r2SCAN+U gives CrSnO2 (space group No. 194) (temperature: 300 K) (remark: metallic, and in good metals electrons carry most of the heat; the lattice part leaves out scattering by electrons, so may be too high) a lattice thermal conductivity of 26 W/(m K), an isotopically pure lattice thermal conductivity of 27 W/(m K), a lattice thermal conductivity in 100 nm grains of 16 W/(m K), a lattice thermal diffusivity of 11 mm²/s, an isochoric heat capacity of 2.50 MJ/(m³ K) and a heat capacity weighted anharmonic linewidth percent of frequency of 2.0.
r2SCAN + spin-orbit coupling gives holes in Zn4O3S (space group I-42m) a Seebeck coefficient at 900 K (doping 1e+18 per cm³) of 811 μV/K, a Seebeck coefficient at 900 K (doping 1e+19 per cm³) of 619 μV/K, a Seebeck coefficient at 900 K (doping 1e+20 per cm³) of 422 μV/K and a Seebeck coefficient at 900 K (doping 1e+21 per cm³) of 229 μV/K.